DFT results

Ce-alloyed polar Pca2₁ Hf0.25Zr0.75O2 with Ce on 3.12% of cation sites (fully relaxed Zr24Hf7CeO64 supercell, one special quasi-random structure) was studied in r2SCAN+rVV10, where its εr^S (static, mean) equals 24.7, its εa at fixed strain (static, long axis) equals 21.3, its static relative permittivity εr along the b axis at constant strain equals 26.4 and its εc at fixed strain (static, polar axis) equals 26.3.

an intermediate of the gas-phase ligand exchange ZrF4 + Al(CH3)3 → Zr(CH3)F3 + Al(CH3)2F (singlet, with both the old and the new bonds) was studied in ωB97X-D3(BJ), where its S_rel (298 K, 1 bar, separated reactants as zero) equals -172.8 J/(mol K), its length of the additional Zr-Al bond between the two reactants equals 2.72 Å, its Mayer bond order (MBO) of the additional Zr–Al bond linking the reactants equals 0.14, its length of the additional Zr-C bond between the two reactants equals 2.62 Å, its Mayer bond order (MBO) of the additional Zr–C bond linking the reactants equals 0.33 and its Hirshfeld charge of the first reactant fragment equals -0.19 e.

Within ωB97M-V with measured sublimation enthalpies, the reaction MoCp(CO)2(NO)(g) + 4/3 O3(g) → Mo(s) + 7 CO(g) + 5/2 H2(g) + 1/2 N2(g) (remark: this method missed its lab check) is found to have a ΔH_298K for the reaction of -8.74 eV.

A Zn atom (bonded to 4 O; 3.48 Å from the defect) at an O vacancy (charge +2; the missing O was bonded to 1 In, 1 Ga and 1 Zn; nearest metals Zn at 2.3 Å, Ga at 2.7 Å, In at 3.0 Å, In at 3.1 Å and Ga at 3.4 Å) in amorphous oxide with a metal composition of In:Ga:Zn = 2:1:2 was studied in HSE06 on r2SCAN geometries (remark: such values missed their lab check; a learned potential made the glass), where its ⁶⁷Zn C_Q equals -24.6 MHz.

The reaction O-H* + (O)2Al(OiPr)* → (O)3Al* + iPrOH (later ligand exchange; following O-H* + AlMe2(OiPr) → O-AlMe(OiPr)* + CH4 and then O-H* + O-AlMe(OiPr)* → (O)2Al(OiPr)* + CH4; the grafted Al is bonded to two O, one OH and one Si of the surface) on amorphous SiO2 with 4.1 OH per nm² (1.45 nm² cell) was studied in transition-state theory on ωB97M-V//r2SCAN+rVV10 (remark: r2SCAN+rVV10 missed its lab check on barriers; one patch of a glass that a learned potential made; the products lie above the transition state), where its common logarithm of the reaction rate constant over the barrier (s⁻¹) at T = 100 °C equals 5.5, its common logarithm of the reaction rate constant over the barrier (s⁻¹) at T = 200 °C equals 6.9, its common logarithm of the reaction rate constant over the barrier (s⁻¹) at T = 300 °C equals 7.8 and its common logarithm of the reaction rate constant over the barrier (s⁻¹) at T = 400 °C equals 8.4.

Within r2SCAN+rVV10//rev-vdW-DF2, Br atom transfer from adsorbed AlBr3 to the Al-terminated Al3Ta(110) surface, leaving AlBr2* (remark: this method puts whole depositions too far uphill) is found to have a reaction energy with each species adsorbed separately of 0.38 eV.

the decomposition of chemisorbed or physisorbed AlH3I to surface-bound AlH2I and H on Al/Sc-terminated Al3Sc(111) was studied in harmonic transition-state theory on rev-vdW-DF2 (remark: this method missed its lab check on barriers; the saddle has no imaginary mode on a rigid slab), where its log₁₀(k_−1/s⁻¹), reverse step, per site with θ = 1 for each reacting adsorbate, T = 300 °C equals 6.0.

the Σ33 (554)[1-10] symmetric tilt grain boundary in bcc Nb was studied in LAK + Landauer transport (remark: the same calculation in r2SCAN missed its lab check), where its specific resistance (resistance × area) equals 0.551 fΩ m², its mean electron reflection probability equals 50.4 % and its area-normalised Landauer conductance, G/A equals 0.9142 ×10¹⁵ S/m².

The etch step (*Si)(*SiH)2SiH + HF(g) → (*Si)(*SiH)SiHF + *SiH2 (HF breaking the Si-Si chain bond) on slab of Si(110) whose top-layer atoms are each capped with one H (in-plane cell area of 1.25 nm²) was studied in transition-state theory on r2SCAN+rVV10 (remark: this method missed its lab check on barriers), where its log10 of the elementary-step rate per free surface site in s⁻¹ from the gas at p = 1 Torr and T = 25 °C equals -24.6, its log10 of the elementary-step rate per free surface site in s⁻¹ from the gas at p = 1 Torr and T = 250 °C equals -12.6, its log10 of the elementary-step rate per free surface site in s⁻¹ from the gas at p = 1 Torr and T = 600 °C equals -6.1 and its common logarithm of the rate coefficient in s⁻¹ for crossing the barrier from the adsorbed state at 25 °C equals -18.2.

the reaction W((CH3)3CN)2(N(CH3)2)2* → W((CH3)3CN)2(CH3NCH2)(N(CH3)2)* + H* on W(110) was studied in RPBE//rev-vdW-DF2, where its transition-state energy relative to the adsorbed reactant equals 0.88 eV and its Ea,app (from the gas-phase reactant) equals 0.26 eV.

oxygen interstitial (O_i) in a-In-Ga-Zn-O with In:Ga:Zn = 3:1:1 (site with a peroxide configuration at q = 0, one O bonded to two In (2.19, 2.25 Å), the other to Zn (2.05 Å) and In (2.23 Å)) was studied in DD-PBE0 (remark: a learned potential made the glass; not checked against measurements, and a related check on crystals missed; one site in one model; includes a lasting rearrangement of the glass), where its (0/2-) transition level below the conduction band equals 0.96 eV and its (0/2-) transition level above the valence band equals 2.01 eV.

Within PBE0-D3(BJ)//ωB97X-D3(BJ), the gas-phase abstraction Ru(dmpd)2 + CH3 → Ru(CH3C(CH2)CHC(CH2)CH2)(dmpd) + CH4 (dmpd: 2,4-dimethylpentadienyl) (remark: the same calculation in ωB97M-V missed its lab check on activation energies) is found to have an activation enthalpy at 298 K relative to the separated reactants on the doublet surface of 25.7 kJ/mol.

the complex of SnCl2 with atomic hydrogen that precedes the gas-phase abstraction yielding SnCl and HCl (spin-1/2 state) was studied in PW6B95-D3(BJ)//ωB97X-D3(BJ) (remark: not checked against measurements), where its enthalpy relative to the separated reactants at 298 K equals -96.7 kJ/mol.

Within r²SCAN, Li2Pt in P6/mmm (r2SCAN structure) (remark: the lattice has imaginary phonons at 295 K in one or more functionals) is found to have a ρ₀λ product along a (constant mean free path approximation) of 26.2 ×10⁻¹⁶ Ω m², a resistivity–mean free path product for transport along c, constant-λ approximation of 6.70 ×10⁻¹⁶ Ω m² and a product of bulk resistivity and electron mean free path ρ0λ (constant λ, conductivity averaged over directions) of 13.3 ×10⁻¹⁶ Ω m².

Mg-Ta co-doped wurtzite AlN with 25% Mg and 12.5% Ta on the cation sites ((0001) film, biaxial strain ε = +3%, one quasi-random cation arrangement in an Al30Mg12Ta6N48 cell) was studied in r2SCAN+rVV10, where its mass density equals 4.272 g/cm^3, its effective polar-mode frequency perpendicular to the c-axis equals 577 1/cm and its effective polar phonon frequency along the c axis equals 477 1/cm.

Within ωB97M-V//ωB97X-D3(BJ), gaseous SiCl(NMe2)2 (name: chlorobis(dimethylamido)silicon) is found to have a Si 3p component of the MO hosting the attached electron after geometry relaxation of the anion of 34 %, a N 2p component of the MO hosting the attached electron after geometry relaxation of the anion of 25 %, a Si 3s component of the MO hosting the attached electron after geometry relaxation of the anion of 22 %, a Cl 3p component of the MO hosting the attached electron after geometry relaxation of the anion of 7 %, a H 1s component of the MO hosting the attached electron after geometry relaxation of the anion of 5 % and an RMS orbital radius of the additional electron in the relaxed negative ion of 2.0 Å.

Within DD-RSH-CAM, a Ba substitutional on Si in beta-Si3N4 (remark: a charge may not be stable) is found to have an emission FWHM at 300 K for electron capture in charge state -1 of 0.76 eV.

the BH⁻ + PH3⁺ ion-pair channel of gas-phase BH(PH3) under electron impact was studied in ωB97M-V//ωB97X-D3(BJ) (remark: not checked against measurements), where its thermodynamic threshold (T = 0 K) equals 10.43 eV.

An O atom (bonded to 1 Ga and 3 Zn at 1.83 to 2.07 Å) in amorphous Ga-Zn oxide (Ga:Zn = 1:1) (defect-free, quenched sample 1) was studied in r2SCAN with semicore states (remark: such values missed their lab check; a learned potential made the glass), where its oxygen-17 quadrupolar coupling C_Q equals 2.76 MHz.

A Sb substitutional on Zn in ZnO (charge +1, atom: Zn with 4 O at 1.95 to 2.08 Å, 3.5 Å from the defect) was studied in r2SCAN ΔSCF (remark: such values missed their lab check, which had only other elements), where its Zn 2p core-level binding energy shift from the defect-free crystal equals 0.68 eV, its Zn 2p BE shift due to initial-state effects, relative to the perfect lattice equals 0.70 eV and its final-state relaxation contribution to the Zn 2p BE shift from the perfect-lattice value equals -0.02 eV.

Intact adsorbed HfCl4 on bare InP(110) (coverage 0.68 per nm²) was studied in r2SCAN on r2SCAN+rVV10 geometries, where its vacuum level (VL) shift due to the adsorbate, referenced to the adsorbate-free surface equals 0.46 eV.

Within HSE06, a vacancy of Zn next to interstitial H in InGaZnO4 in P2/m (with its cations ordered, net spin 1 μB at charge 0 and 0 μB at charge -1) (remark: one charge is never the lowest (negative U); from an extrapolated curve; such values missed their lab check) is found to have a Franck–Condon relaxation energy in charge state 0 after a vertical transition from charge state -1 of 1.28 eV and a Huang–Rhys factor S for relaxation in charge state 0 from the geometry of charge state -1 of 50.

Within HSE06 on r2SCAN geometries, P42/mnm SnO2 containing 8.6×10²⁰ Ce atoms/cm³ in place of 3.12% of the Sn atoms (periodic dopants in charge state q = 0, undoped lattice parameters from r2SCAN, w/o SOC) (remark: not checked against measurements) is found to have a ratio of doped to pristine conduction band velocity where EF would lie with one electron per dopant, corrected for the array's zone folding of 0.89, a spectral weight retained by the unfolded CB at the energy that one electron per dopant would fill it to of 76 %, a Ce contribution to the conduction band at the energy reached by filling it with one electron per dopant of 11 % and a projected weight of the undoped conduction band on the atom to be replaced, at the level one electron per dopant would reach of 1.8 %.

the first transition state in the aqueous cleavage of the Si-O bond of Si(OH)F2-OSiH3 (a cluster model of SiO2) by water (helped by H3PO4) (3 further explicit waters, etchant at 1 mol/L, associative path; at this point: Si-O forms) was studied in ωB97M-V/SMD//B3LYP-D4, where its Wiberg bond index of the Si–O bond to the leaving group equals 0.68, its IAO partial charge of the central Si equals 2.00 e, its partial charge on the leaving oxygen from intrinsic atomic orbital analysis equals -1.01 e and its Si-O WBO (bond being formed) equals 0.24.